Computed values

HSE06 gives an adsorbed fluorine atom on freestanding single-layer WS$_{2}$ (2H phase) under a biaxial tensile strain of 4% (remark: such sites, shapes and spins missed their lab check) a Δz of F above the outermost atomic plane (q = 0) of 1.66 Å, a Bader (QTAIM) charge of the F atom, q = 0 of -0.55 e, a total magnetic moment (spin only) in charge state -1 of 0.0 μB, a distance from F to the nearest S atom, charge state q = -1 of 2.47 Å, a Δz of F above the outermost atomic plane (q = -1) of 1.62 Å and a Bader (QTAIM) charge of the F atom, q = -1 of -0.77 e.